Computed values

Within PBEsol + a Boltzmann size-effect model, AuCu3-type YSn₃ (grain-boundary-free, perfectly rough surfaces (p = 0), orientationally averaged) (remark: not checked against measurements; its bulk resistivity comes from a calculation that missed its lab check; the phonons aren't converged) is found to have a resistivity at 295 K for a film thickness of 5 nm of 30.2 micro-ohm cm, a resistivity at 295 K for a film thickness of 10 nm of 25.6 micro-ohm cm, a resistivity at 295 K for a film thickness of 20 nm of 23.3 micro-ohm cm and a resistivity at 295 K for a film thickness of 50 nm of 22.1 micro-ohm cm. Ti₃B₄ in Immm ((101) surface orientation, in-plane transport direction orthogonal to [010], no grain boundaries, purely diffuse surface scattering) was studied in r2SCAN + a Boltzmann size-effect model (remark: not checked against measurements; its bulk resistivity comes from a calculation that missed its lab check), where its resistivity at 295 K for a film thickness of 5 nm equals 45.5 micro-ohm cm, its resistivity at 295 K for a film thickness of 10 nm equals 32.6 micro-ohm cm and its resistivity at 295 K for a film thickness of 20 nm equals 25.6 micro-ohm cm. B2 MgAu ((001) surface orientation, in-plane transport direction orthogonal to [100], no grain boundaries, purely diffuse surface scattering) was studied in r2SCAN + a Boltzmann size-effect model (remark: not checked against measurements; its bulk resistivity comes from a calculation that missed its lab check), where its resistivity at 295 K for a film thickness of 5 nm equals 13.5 micro-ohm cm, its resistivity at 295 K for a film thickness of 10 nm equals 9.78 micro-ohm cm and its resistivity at 295 K for a film thickness of 20 nm equals 7.76 micro-ohm cm. Within r2SCAN + a Boltzmann size-effect model, AlB2-type VB₂ in P6/mmm ((101̄1) surface orientation, in-plane transport direction orthogonal to [1̄21̄0], no grain boundaries, purely diffuse surface scattering) (remark: not checked against measurements; its bulk resistivity comes from a calculation that missed its lab check) is found to have a resistivity at 295 K for a film thickness of 5 nm of 12.9 micro-ohm cm, a resistivity at 295 K for a film thickness of 10 nm of 10.2 micro-ohm cm and a resistivity at 295 K for a film thickness of 20 nm of 8.79 micro-ohm cm. Within r2SCAN + a Boltzmann size-effect model, CrB-type HfAl ((111)-oriented single crystal, current direction [101̄], completely diffuse boundary scattering at the surfaces) (remark: not checked against measurements; its bulk resistivity comes from a calculation that missed its lab check) is found to have a resistivity at 295 K for a film thickness of 5 nm of 50.8 micro-ohm cm, a resistivity at 295 K for a film thickness of 10 nm of 39.2 micro-ohm cm and a resistivity at 295 K for a film thickness of 20 nm of 33.4 micro-ohm cm. MgCu₄In in F4̄3m ((111)-oriented single crystal, current direction [101̄], completely diffuse boundary scattering at the surfaces) was studied in r2SCAN + a Boltzmann size-effect model (remark: not checked against measurements; its bulk resistivity comes from a calculation that missed its lab check), where its resistivity at 295 K for a film thickness of 5 nm equals 15.9 micro-ohm cm, its resistivity at 295 K for a film thickness of 10 nm equals 12.5 micro-ohm cm and its resistivity at 295 K for a film thickness of 20 nm equals 10.7 micro-ohm cm. Within r2SCAN + a Boltzmann size-effect model, Mg₂Rh in I4/mmm ((001) surface orientation, in-plane transport direction orthogonal to [100], no grain boundaries, purely diffuse surface scattering) (remark: not checked against measurements; its bulk resistivity comes from a calculation that missed its lab check) is found to have a resistivity at 295 K for a film thickness of 5 nm of 18.8 micro-ohm cm, a resistivity at 295 K for a film thickness of 10 nm of 13.7 micro-ohm cm and a resistivity at 295 K for a film thickness of 20 nm of 10.5 micro-ohm cm. ScRuSi in Pnma ((101) top surface, current in that plane and perpendicular to [010], single crystal with fully diffuse surfaces) was studied in r2SCAN + a Boltzmann size-effect model (remark: not checked against measurements; its bulk resistivity comes from a calculation that missed its lab check), where its resistivity at 295 K for a film thickness of 5 nm equals 118 micro-ohm cm, its resistivity at 295 K for a film thickness of 10 nm equals 108 micro-ohm cm and its resistivity at 295 K for a film thickness of 20 nm equals 104 micro-ohm cm. Within r2SCAN + a Boltzmann size-effect model, CrB-type NbB in Cmcm ((001) top surface, current along [100], single crystal with fully diffuse surfaces) (remark: not checked against measurements; its bulk resistivity comes from a calculation that missed its lab check) is found to have a resistivity at 295 K for a film thickness of 5 nm of 35.5 micro-ohm cm, a resistivity at 295 K for a film thickness of 10 nm of 24.8 micro-ohm cm and a resistivity at 295 K for a film thickness of 20 nm of 18.8 micro-ohm cm. Within r2SCAN + a Boltzmann size-effect model, D022 TaNi₃ in I4/mmm (grain-boundary-free, perfectly rough surfaces (p = 0), orientationally averaged) (remark: not checked against measurements; its bulk resistivity comes from a calculation that missed its lab check) is found to have a resistivity at 295 K for a film thickness of 5 nm of 22.5 micro-ohm cm, a resistivity at 295 K for a film thickness of 10 nm of 16.3 micro-ohm cm, a resistivity at 295 K for a film thickness of 20 nm of 12.9 micro-ohm cm and a resistivity at 295 K for a film thickness of 50 nm of 10.8 micro-ohm cm. MoPt₂ in Immm ((001)-oriented single crystal, current direction [100], completely diffuse boundary scattering at the surfaces) was studied in PBEsol + a Boltzmann size-effect model (remark: not checked against measurements; its bulk resistivity comes from a calculation that missed its lab check; the lattice has imaginary phonons at 295 K in one or more functionals), where its resistivity at 295 K for a film thickness of 5 nm equals 11.4 micro-ohm cm, its resistivity at 295 K for a film thickness of 10 nm equals 9.84 micro-ohm cm and its resistivity at 295 K for a film thickness of 20 nm equals 9.06 micro-ohm cm. CaNi₂Ge₂ in I4/mmm (grain-boundary-free, perfectly rough surfaces (p = 0), orientationally averaged) was studied in RPBE + a Boltzmann size-effect model (remark: not checked against measurements; its bulk resistivity comes from a calculation that missed its lab check), where its resistivity at 295 K for a film thickness of 5 nm equals 30.6 micro-ohm cm, its resistivity at 295 K for a film thickness of 10 nm equals 25.5 micro-ohm cm, its resistivity at 295 K for a film thickness of 20 nm equals 22.9 micro-ohm cm and its resistivity at 295 K for a film thickness of 50 nm equals 21.5 micro-ohm cm. hexagonal Ti₅Si₃ ((101̄1)-oriented single crystal, current direction [1̄21̄0], completely diffuse boundary scattering at the surfaces) was studied in r2SCAN + a Boltzmann size-effect model (remark: not checked against measurements; its bulk resistivity comes from a calculation that missed its lab check), where its resistivity at 295 K for a film thickness of 5 nm equals 85.6 micro-ohm cm, its resistivity at 295 K for a film thickness of 10 nm equals 72.7 micro-ohm cm and its resistivity at 295 K for a film thickness of 20 nm equals 66.4 micro-ohm cm. C54 TiSi2 in Fddd ((011) top surface, current in that plane and perpendicular to [100], single crystal with fully diffuse surfaces, with a the shortest axis and c the longest) was studied in r2SCAN + a Boltzmann size-effect model (remark: not checked against measurements; its bulk resistivity comes from a calculation that missed its lab check), where its resistivity at 295 K for a film thickness of 5 nm equals 28.5 micro-ohm cm, its resistivity at 295 K for a film thickness of 10 nm equals 20.4 micro-ohm cm and its resistivity at 295 K for a film thickness of 20 nm equals 15.8 micro-ohm cm. Li₂PdIn in F4̄3m ((110)-oriented single crystal, current direction [11̄0], completely diffuse boundary scattering at the surfaces) was studied in r2SCAN + a Boltzmann size-effect model (remark: not checked against measurements; its bulk resistivity comes from a calculation that missed its lab check), where its resistivity at 295 K for a film thickness of 5 nm equals 14.3 micro-ohm cm, its resistivity at 295 K for a film thickness of 10 nm equals 11.5 micro-ohm cm and its resistivity at 295 K for a film thickness of 20 nm equals 9.93 micro-ohm cm. Within r2SCAN + a Boltzmann size-effect model, Mg₂Cu in Fddd (top surface (010), transport within that plane at right angles to [100], monocrystalline, completely diffuse boundary scattering, a shortest and c longest lattice parameter) (remark: not checked against measurements; its bulk resistivity comes from a calculation that missed its lab check) is found to have a resistivity at 295 K for a film thickness of 5 nm of 23.3 micro-ohm cm, a resistivity at 295 K for a film thickness of 10 nm of 16.3 micro-ohm cm and a resistivity at 295 K for a film thickness of 20 nm of 12.1 micro-ohm cm.